DFT results

1. Ge2SnN4 (Pm, #6): PBE cell volume per atom 14 Å³ per atom
2. CdPb2Cl6 (P-31m, #162): LDA (VWN) electron band mass 0.37 m_0
3. (11-20)-oriented CaGaGeH surface (P3m1, #156), 6.2 Å slab: HSE06@PBE computed lowest direct bandgap 0.921 eV
4. NaScBi2Sb2 (Amm2, #38), Pb_Bi (8-fold site), 25% Pb doping: PBE a 4.393 Å, b-axis lattice constant 4.497 Å, length of lattice vector c 17.19 Å, average of the 8 shortest interatomic distances from the doping site 3.324 Å, ΔV/V (per-atom volumes) 0.241 %
5. (100)-oriented Sr2TiSnO6 surface (I4/m, #87), 8.4 Å slab: PBEsol surface energy σ 1.1 J/m^2
6. InAlN2 (R-3m, #166), neutral Li_i, biaxially strained by -0.5% in the (0001) plane (ordered-cell indices), supercell of 28 atoms: PBEsol computed width of the largest electronic gap close to EF 1.894 eV, computed ε(lowest unoccupied) − ε(highest occupied) 0.000 eV; vs observed: Al0.5In0.5N (alloy, wurtzite, P63mc): optical gap 2.56 eV (film, sputtered on sapphire, degenerate n-type 10^20-10^21 cm-3, Burstein-Moss shifted)
7. H4FeMnO4 (P2/m, #10), Cu_Mn, 1/4 substitution: rVV10 (remark: not the ground state) substitution energy 1.5 eV
8. ScAlN2 (P3m1, #156), neutral V_N (next to 3 Al and 1 Sc), 36 atoms per supercell: PBEsol total magnetization of the cell 1 μ_B, largest single-site spin moment (m_max) 0.095 μ_B
9. K3BiO3 (P213, #198), Pb_Bi, 1/4 substitution: PBE+D3(BJ) (remark: doubtful: it includes the strain energy of another functional's geometry) substitution energy 1.5 eV
10. CrNiTe2, (11-20) thin film, roughly 8 angstroms thick: PBEsol DOS near EF (about ±0.2 eV) 0.768 states/eV per atom, DOS spin polarization near EF 26.13 %, largest single-site spin moment (m_max) 3.186 μ_B
11. InGaAl2O6 (R3), Si substituting for Ga, 1 in 4: PBE substitution energy 0.1 eV
12. α-quartz SiO2 (P3121), (0001) surface, 10.9 Å film: r2SCAN valence band maximum below the vacuum level 8.7 eV; vs observed: SiO2 (amorphous): ionisation energy 9.4 eV
13. Ge3Si3N8 (C2, #5), neutral V_Ge (site 2 of 2), 28 atoms per supercell: optB88-vdW total magnetization of the cell 4 μ_B, largest single-site spin moment (m_max) 0.580 μ_B
14. (110)-oriented pyrite-type iridium dioxide surface, 3.4 Å slab: r²SCAN+D3(BJ)-ATM (remark: doubtful: the gap is so narrow that the bands may be crossed or inverted) computed lowest direct bandgap 0.135 eV
15. BN (P-6m2), sheet, 2 layers: rev-vdW-DF2 softest optical mode frequency at q = 0 (negative if unstable) 31.74 1/cm
16. half-Heusler ScNiSb (F-43m), neutral Sc interstitial, 24-atom cell: r2SCAN maximum host-atom displacement 0.185 Å
17. (001)-oriented CoCu2 surface (I4/mmm, #139), 5.5 Å slab: PBE magnetic moment per atom 0.5 Bohr magnetons per atom
18. BiSbO2Br2 (Imma, #74): LDA electron band mass 0.46 m_0
19. SrPt2 (Fd-3m), Y substituting for Sr, 1 in 8: r2SCAN substitution energy -0.5 eV
20. GST-124 (GeSb2Te4) (R3m, #160): rev-vdW-DF2 cell volume per atom 32 Å³ per atom
21. lithium aluminum disulfide (LiAlS2) (P3m1, #156), neutral V_Al, 36-atom supercell, referenced to the pure elements: PBEsol (remark: doubtful) E_f 3.2 eV
22. (100)-oriented AgCu2AuSn2 surface (I4mm, #107), 6.2 Å slab: PET-MAD-S 1.6 (machine-learned potential) surface energy σ 0.9 J/m^2
23. CdZnSSe (P3m1), P substituting for Se (next to 3 Cd and 1 Zn), 1 in 8: PBEsol (remark: doubtful: the moment doesn't fit the electron count, so bands are partly filled on this k-mesh) total magnetization of the cell 0.556 μ_B, largest single-site spin moment (m_max) 0.224 μ_B
24. Na2TaNbO6 (R3): BLYP (remark: doubtful: it includes the strain energy of another functional's geometry) ΔE_mix vs. R3c NaNbO3 and R3c NaTaO3 2.866 meV atom⁻¹